{"compound": "Al3Cu", "space_group": "Pm-3m", "method": "PET-OMat-S (machine-learned potential)", "VRH shear modulus G [GPa]": 26.86, "isotropic Young's modulus in the Voigt–Reuss–Hill (VRH) scheme [GPa]": 74.28, "alloy formation energy referenced to the Fm-3m phases of aluminum and copper [meV/atom]": -26.99, "Poisson's ratio (Voigt–Reuss–Hill average)": 0.383, "longitudinal wave velocity of the polycrystalline aggregate [km s⁻¹]": 5.956, "vt (polycrystal) [km s⁻¹]": 2.595}
{"compound": "(100)-oriented AgAl5 surface", "space_group": "C2/m", "system": "14.1 Å film", "method": "DFT (PBEsol)", "specific surface energy [J/m2]": 0.94}
{"compound": "fluorite-type cobalt disilicide", "space_group": "Fm-3m", "method": "r2SCAN meta-GGA", "N(E) within ~0.4 eV of EF [states/eV per atom]": 0.302}
{"compound": "SnSi5", "space_group": "P3m1", "system": "Sb substituting for Si (site 3 of 5), 1 in 20", "method": "LAK", "theoretical maximum bandgap in the neighbourhood of the Fermi energy [eV]": 0.352, "theoretical energy separation between the highest filled and lowest empty states [eV]": 0.000}
{"compound": "(11-20)-oriented CoCu surface", "space_group": "P-6m2", "system": "8.6 Å film", "method": "optB86b-vdW", "remark": "doubtful", "spin polarization near the Fermi level [%]": -67.19}
{"compound": "Al3InO6", "space_group": "R3", "system": "neutral V_Al (site 3 of 3), 40-atom cell", "method": "DFT (PBEsol)", "theoretical maximum bandgap in the neighbourhood of the Fermi energy [eV]": 3.215, "theoretical energy separation between the highest filled and lowest empty states [eV]": 0.000}
{"compound": "Bi2GeTe4", "space_group": "R3m", "system": "isolated sheet, 1 layer", "method": "rev-vdW-DF2", "remark": "doubtful", "E_vac − E_VBM [eV]": 5.42}
{"compound": "indium antimonide", "system": "slab model of the (110) surface, about 12 Å thick, with N for the outermost Sb", "method": "DFT (PBE)", "WF [eV]": 4.02}